crystal & symmetry & case & method & remark & γ_surf [J/m2] \\
\hline
hafnium zirconium nitride (HfZr5N6) & C2/m & (100) surface, thickness t = 20.7 Å & r²SCAN & doubtful: it includes the strain energy of another functional's geometry & 1.63 \\
tetragonal zircon BiO4V (110) surface & - & thickness t = 7.7 Å & r²SCAN+rVV10 & doubtful: it includes the strain energy of another functional's geometry & 0.78 \\
wurtzite AlP (11-20) surface & - & thickness t = 15.5 Å & rSCAN & doubtful: it includes the strain energy of another functional's geometry & 0.94 \\
tantalum telluride (TaTe4) & P4/mcc & (110) surface, thickness t = 18.4 Å & GGA-PBEsol & - & 0.30 \\
LiFe6Ge4 & R-3m & (0001) surface, 12.7 Å film & GGA-PBEsol & - & 1.75 \\
titanium nickel germanide (TiNiGe) & Pnma & (010) surface, thickness t = 3.7 Å & MACE-MPA-0 (machine-learned potential) & - & 1.82 \\
Ta-Co-Cu compound TaCo2Cu & P3m1 & (11-20) surface, thickness t = 8.0 Å & GGA-PBEsol & - & 1.81 \\
Ti-Al compound TiAl & P-3m1 & (10-10) surface, thickness t = 10.2 Å & LDA & doubtful: it includes the strain energy of another functional's geometry & 1.68 \\
Fe-Co-Ni compound Fe6Co5Ni & Cmmm & (010) surface, thickness t = 11.9 Å & GGA-PBEsol & - & 2.64 \\
AlAs2B3P2 (11-20) surface & R3m & thickness t = 3.4 Å & LDA & - & 0.99 \\
calcium lead oxide (Ca2PbO4) & Pbam & (010) surface, thickness t = 9.7 Å & GGA-PBE & doubtful: it includes the strain energy of another functional's geometry & 1.14 \\
Ti-Mo compound TiMo2 & P21/m & (010) surface, thickness t = 6.6 Å & GGA-PBEsol & - & 2.78 \\
iron silicide (Fe2Si) & I4/mmm & (001) surface, thickness t = 8.8 Å & WC & doubtful: it includes the strain energy of another functional's geometry & 3.04 \\
Ga2AlNP2 & Imm2 & (100) surface, 5.5 Å film & revPBE & doubtful: it includes the strain energy of another functional's geometry & 0.85 \\
B1 InN (001) surface & - & thickness t = 7.1 Å & PBE+D3 & doubtful: it includes the strain energy of another functional's geometry & 1.15 \\
GeSi2N4 & P21/m & (010) surface, 5.9 Å film & PBE+D3(BJ) & doubtful: it includes the strain energy of another functional's geometry & 2.64 \\